Computed values

compound, space group, case, theory, remark, result, expt.
B33 ZrNi, "Cmcm, No. 63", "(010) surface plane, 19.7 Å thick layer", GGA-PBEsol, -, work function 3.7 eV, -
HfPt3Se4Te4, "P3, No. 143", "I atom occupying a Te lattice site (next to 3 Pt), site fraction 1/12", r²SCAN+D3(BJ), -, lattice parameter a 7.680 Å, -
Bi4Sb4SeS5Te6, "Pm, No. 6", -, PBE+D3(BJ), -, V/N 28 Å^3/atom, -
Co2Al5, "P63/mmc, No. 194", "neutral interstitial Co, 28-site supercell, μ_Co at the Co-rich limit", TPSS, doubtful: it includes the strain energy of another functional's geometry, formation enthalpy 0.7 eV, -
Ta3W4, "R3, No. 146", "neutral W vacancy (site 2 of 2), 35-atom simulation cell", r²SCAN, -, average outward movement of the atoms coordinating the defect site -0.058 Å; maximum atomic displacement in the host lattice 0.142 Å, -
ordered AlP0.5As0.5, "R3m, No. 160", "N atom occupying a P lattice site, site fraction 1/7", PBE+D3(BJ), doubtful: it includes the strain energy of another functional's geometry, ΔE_sub -0.1 eV, -
chalcopyrite CuInSe2, I-42d, -, HSEsol, -, calculated bandgap 0.7 eV, band gap = 1.0 eV
ferroelectric LiNbO3, R3c, "(11-20) surface, 7.6 Å film", HSE06@PBE, -, calculated lowest direct band-gap energy E_dir 4.634 eV, "bulk LiNbO3 (R3c): smallest direct gap = 3.9 eV (single crystal, 298 K, direct transition)"
CaGe, "Cmcm, No. 63", -, r²SCAN, -, V/N 25 Å^3/atom, -
NbMoSe4, "Pmma, No. 51", -, SevenNet-l3i5 (machine-learned potential), doubtful: it includes the strain energy of another functional's geometry, formation enthalpy -0.7 eV per atom, -
In6TeSe2S3, "Cm, No. 8", "isolated sheet, 1 layer thick", LDA, doubtful, electron affinity 4.8 eV, -
MgZnSn2O6, R3, "neutral Sn-on-Zn antisite, 40-atom cell", GGA-PBE, -, calculated widest gap in the density of states around E_F 1.599 eV; calculated HOMO-LUMO energy gap ΔE_HL 0.810 eV, -
HgZn5Te6, "Cm, No. 8", "(010) surface plane, 19.5 Å thick layer", r²SCAN, -, ionisation energy 5.3 eV, -
GeSi2N4, "I-42d, No. 122", -, LDA, -, V/N 10 Å^3/atom, -
ordered CdSe0.5S0.5, "P-4m2, No. 115", -, r²SCAN, -, conduction-band effective mass 0.12 m_e, -
Bi3SbSeTe5, "Cm, No. 8", -, PET-MAD-S 1.6 (machine-learned potential), -, V/N 35 Å^3/atom, -